Simulation summary

According to WC, the (11-20) surface of Ca4Ag2ZnGa (R-3m) (5.1 Å film) has a density of states within about 0.2 eV of the Fermi level of 0.693 states/eV per atom.

At the r²SCAN+rVV10 level, a neutral selenium monovacancy (site 2 of 2) in Sc₄PSe₂S (P2/m, No. 10) (32 atoms per supercell, pure elements as reference) shows a formation energy of 4.2 eV.

At the HISS level, the (010) surface plane of K₂BaCd₂Te₄ (C2/m, No. 12) (6.9 Å thick layer) shows an ionization energy of 3.6 eV.

At the vdW-DF3-opt2 level, a platinum-for-palladium substitution in ScPd₂Zn₃ (P6/mmm, No. 191) (25% Pt doping) shows a density of states within about 0.4 eV of the Fermi level of 0.536 states/eV per atom.

At the DFT (LDA) level, the (001) surface of K2Pd3Te4 (Fmmm) (13.5 Å film) (remark: doubtful: it includes the strain energy of another functional's geometry) shows a surface energy of 0.1 J/m².

At the DD-PBE0 level, neutral antisite boron on the nitrogen sublattice in Mg₃BN₃ (P6₃/m, No. 176) (28 atoms/cell) shows a theoretical widest gap near the Fermi level of 1.659 eV, a theoretical gap between filled and empty levels of 1.659 eV, a net spin moment of the cell of 2 μB and a largest spin moment on one atom of 0.534 μB.

At the r²SCAN+rVV10 level, neutral antisite titanium on the molybdenum sublattice (next to 6 Mo and 2 Ti) in TiMo₃ (Cmmm, No. 65) (36-atom supercell, Mo-rich conditions) shows a formation energy of 0.1 eV.

According to DFT (PBEsol), V5Sn (Cmmm) has a formation energy of -0.1 eV per atom.